{"formula": "a single Mo adatom on Cu(111) with Mn in a quarter of its top layer", "xc": "RPBE", "remark": "not checked against measurements; functionals disagree on its spin; the added element's arrangement is assumed", "hopping diffusion barrier in the easiest direction [eV]": 0.576, "barrier for exchange with a surface atom [eV]": 1.075}
{"formula": "a single Sb adatom on TiN(111), with a full layer of NH in the places of the next N", "xc": "rev-vdW-DF2", "remark": "the same calculation in r2SCAN+rVV10 missed its lab check on barriers; it has partly or wholly broken a bond of the surface; an idealized termination", "hopping diffusion barrier in the easiest direction [eV]": 0.843}
{"formula": "Pt adatom on Ru(10-10)", "xc": "DFT (PBEsol)", "remark": "the same calculation in r2SCAN+rVV10 missed its lab check on barriers", "hopping diffusion barrier in the easiest direction [eV]": 0.445, "hopping diffusion barrier in the second easiest direction [eV]": 1.263, "barrier for exchange with a surface atom [eV]": 2.049}
{"formula": "a single Si adatom on Rh(111)", "xc": "DFT (PBEsol)", "remark": "the same calculation in r2SCAN+rVV10 missed its lab check on barriers", "hopping diffusion barrier in the easiest direction [eV]": 0.319}